When Mn at the Ga position in indium gallium zinc oxide InGaZnO4 (space group P2/m) (Ga and Zn ordered in rows, charge +2, spin 1, about Cs symmetry, nucleus: Zn with 4 O at 1.95 to 2.12 Å, 3.38 Å from the atom with the most spin, mean of 2 alike) is calculated with HSE06 (remark: the isotropic part lacks core polarization), the principal ⁶⁷Zn hyperfine value (smallest in size) is 2.27 MHz, the principal ⁶⁷Zn hyperfine value (middle in size) is 2.86 MHz and the principal ⁶⁷Zn hyperfine value (largest in size) is 3.15 MHz. We ran r2SCAN on Ag at the In position in bixbyite In2O3 (space group Ia-3) (charge 0, on the In site with 6 O at 2.13 to 2.23 Å, atom: O with 3 In at 2.06 to 2.13 Å and 1 Ag at 2.53 Å, 2.5 Å from the defect) and found that its Bader charge of O (ground state) is -1.26 e and its change in the Bader charge of O (from the perfect crystal) is 0.03 e. We ran rev-vdW-DF2 on atomic nitrogen incorporated interstitially in tetragonal MoSi2 just below its Si-terminated (112) facet (1.2 N atoms/nm², most stable site 2.15 to 4.3 Å deep) (remark: this method missed its lab check on pure metals) and found that its absorption energy (N taken from gaseous NH3 minus 3/2 H2, negative if exothermic) is 2.62 eV and its energy relative to N on the surface is 2.72 eV. When the transition state in the aqueous oxidation of the Ge-Ge bond of GeH(GeH3)(OH)-GeH3 (a cluster model of germanium) by HO2⁻ (3 further explicit waters, etchant at 1 mol/L, one-step oxidation; at this point: 2 Ge-O bonds form, Ge-Ge breaks, O-O breaks and H transfer) is calculated with ωB97M-V/SMD//B3LYP-D4, the Ge-Ge Wiberg bond order (bond to the leaving group) is 0.63, the intrinsic atomic orbital charge on the central Ge is 0.77 e, the intrinsic atomic orbital charge on the leaving Ge is 0.13 e and the Ge-O Wiberg bond order (forming bond) is 0.57.